First-principles data

B19 CdMg (1 1 0) (5.5 Å thick layer) was studied in r2SCAN (remark: doubtful), where its density of states within about 0.2 eV of the Fermi level equals 0.391 states/eV per atom.

Within LDA (VWN), the (11-20) surface of Ag3In (space group P-6m2) (9.2 Å film) (remark: doubtful: it includes the strain energy of another functional's geometry) is found to have a surface energy of 0.84 J/m2.

Al2NiPt (1 1 0) (space group Pmmm) (10.6 Å thick layer) was studied in PBE (remark: doubtful), where its density of states within about 0.2 eV of the Fermi level equals 0.421 states/eV per atom.

ZrHfO4 (space group I41/a) was studied in PBE0@PBE, where its calculated band gap equals 6.98 eV.